| Formula | Symmetry | Case | Theory | Remark | Result | measured |
|---|---|---|---|---|---|---|
| SiI$_{4}$ adsorbed on the clean W(110) surface | - | coverage 0.88 per nm², reacted: split into Si (on W) and 4 × I (on W), 4 I-Si bonds opened | r2SCAN+rVV10 | - | Bader charge of the adsorbate, summed over its original atoms -1.94 e; adsorbate-induced work-function shift, Δφ -0.84 eV | - |
| Si (Fd-3m) with B on 0.781% of the Si sites (3.9×10²⁰ cm⁻³) | - | periodic array of neutral dopants, at the undoped r2SCAN lattice, no spin-orbit coupling | DFT-r2SCAN | not checked against measurements | valence band maximum minus Fermi energy for the pristine crystal with an equal number of holes in the rigid-band picture 0.164 eV; rigid-band density of states at the Fermi level of the undoped host at the same hole concentration 3.6e+21 per eV per cm³ | - |
| H interstitial in an amorphous In-Zn mixed oxide (In:Zn = 5:1 by moles of metal) | - | mean over sites | HSE06 (relaxed in HSE06) | a learned potential made the glass; probably too shallow; leaves out levels buried in the valence band, so may be too shallow | Kohn-Sham eigenvalue of the occupied H state minus E$_{CBM}$ (q = -1) -1.57 eV | - |
| gaseous ZnEt2(AsH3) | - | name: (arsine)diethylzinc | binary-encounter-Bethe (BEB) theory on Hartree-Fock orbitals with an ωB97M-V threshold | not checked against measurements | electron-impact TICS at 10 eV 0.353 Å²; electron-impact TICS at 12 eV 1.07 Å²; electron-impact TICS at 15 eV 3.08 Å²; electron-impact TICS at 20 eV 7.61 Å²; electron-impact TICS at 30 eV 13.8 Å²; electron-impact TICS at 50 eV 18.6 Å² | - |
| P2O5-SiO2 glass with an atomic ratio Si:P of 8:1 (model composition Si$_{32}$P$_{4}$O$_{74}$) | - | reaction Si-O + HCl → Si-Cl + H-O of one molecule with one Si-O bond, at one 1.61 Å bond picked as typical, with the attacked Si bonded to 4 O, and the leaving O to 2 Si at an angle of 158° to the bond | transition-state theory on r2SCAN+rVV10 | not checked against measurements; the glass is a bond-switching model; may be several orders of magnitude too high; no tunnelling or back reaction | log₁₀ of the elementary-step rate constant in s⁻¹ once the molecule has reached the bond, at 25 °C -25.3; decadic logarithm of the rate in s⁻¹, normalised per bond, with the dissolved molecules in equilibrium with 1 bar of gas at 25 °C -27.4 | - |
| zincblende AlSb | - | Ge on the Sb site (GeSb), charge -1 | DFT-PBEsol | - | Ge–Al interatomic distance (4 closest Al neighbours) 2.48 angstrom; Ge–Al bond-stretching force constant (4 nearest Al neighbours) 5.9 eV/Å² | - |
| Mo(110)/a-Al$_{2}$O$_{3}$/Mo(110) stack with 6.2 extra O atoms per nm² | - | O atom (bonded to 2 Al at 1.73 to 1.84 Å and 1 Mg at 1.93 Å; bonded to the added Mg; 3.8 Å into the amorphous Al2O3 from the electrode's outer plane) at Mg on Al's site (2.5 Å into the amorphous Al2O3 from the electrode's outer plane) in a stack | r2SCAN ΔSCF | atoms' shifts narrowly missed their lab check; one small model of the interface; the stack has a lower, rebuilt form; the shift's zero is unsure by a few tenths of an eV | O 1s core-level shift (CLS) referenced to the average binding energy 3 to 5.5 Å from the metal in amorphous Al$_{2}$O$_{3}$ with the defect absent -1.07 eV | - |
| CoSi(310) surface | P2$_{1}$3 | outer planes as cut: Si/Si/Co/Si at depths of 0.0/0.2/0.3/0.6 Å | r2SCAN+rVV10//rev-vdW-DF2 | not checked against measurements | E$_{vac}$ − E$_{F}$ 4.84 eV | CoSi (P213): work function 4.87 eV (polycrystal) |
| Σ57 (558)[1-10] symmetric tilt grain boundary in bcc Nb | - | - | PBEsol + Landauer transport | the same calculation in r2SCAN missed its lab check | resistance-area product 0.488 fΩ m²; mean electron reflection probability 48.0 %; conductance per area from the Landauer formula 0.9855 ×10¹⁵ S/m² | - |
| a-In–Ga–Zn–O with cation ratio In:Ga:Zn = 3:1:1 | - | O atom (bonded to 4 In; 2.89 Å from the defect) at an O vacancy holding two H (charge +2; as one H on metal and a hydroxyl; the missing O was bonded to 3 In and 1 Ga; nearest metals Ga at 1.7 Å, In at 2.3 Å, In at 2.6 Å, In at 2.9 Å and In at 3.3 Å) | DFT-r2SCAN | such values missed their lab check; a learned potential made the glass | ¹⁷O quadrupolar coupling constant C_Q 1.99 MHz; EFG tensor asymmetry 0.82 | - |
| ordered Ga$_{0.125}$Al$_{0.875}$N | Cm | Be on the Al site (BeAl), an ordered alloy, on the 4b site with 4 N neighbours at a mean 1.89 Å | DFT-r2SCAN | - | d$_{NN}$(Be–N) at q = 0 1.70 angstrom; Be dopant offset from the lattice site at q = 0 0.40 angstrom | - |
| MoOI adsorbed on Si-terminated hexagonal MoSi2(10-11) | - | - | detailed balance with unit sticking on RPBE//rev-vdW-DF2 | the same calculation in rev-vdW-DF2 missed its lab check on binding energies | log10 of the desorption rate constant in s⁻¹ at 200 °C -23.4; log10 of the desorption rate constant in s⁻¹ at 300 °C -16.0; log10 of the desorption rate constant in s⁻¹ at 400 °C -10.9 | - |
| atomic C on the Rh(110) surface | - | 1.6 C atoms/nm², most stable site | RPBE on rescaled rev-vdW-DF2 geometries | the same calculation in rev-vdW-DF2 missed its lab check on pure metals | formation energy of adsorbed carbon from CH$_{4}$(g) with 2 H$_{2}$(g) as byproduct (negative means exothermic) 1.45 eV | - |
| the gas-phase dissociative ionization e⁻ + TaF4(OSiMe3) → TaF3(OSiMe3) + F⁺ + 2 e⁻ | - | - | PBE0-D3(BJ)//ωB97X-D3(BJ) | not checked against measurements | 0 K thermochemical limit for the reaction 23.43 eV | - |
| SiBr3I adsorbed on Si-terminated ZrSi2(021) (axes c < a < b) | - | - | rev-vdW-DF2 | - | minimum adsorbate–surface I–Si distance 3.01 angstrom; minimum adsorbate–surface I–Zr distance 3.05 angstrom; longest bromine-silicon bond length in the adsorbate 2.25 angstrom; length of the Si–I bond in the adsorbed state 2.63 angstrom | - |
| alpha-Al$_{2}$O$_{3}$ | R-3c | C-C pair (CAl–CAl), charge -4, C1 symmetry | HSE06 at r2SCAN's lattice | - | d(C–C) at the defect 1.298 angstrom | - |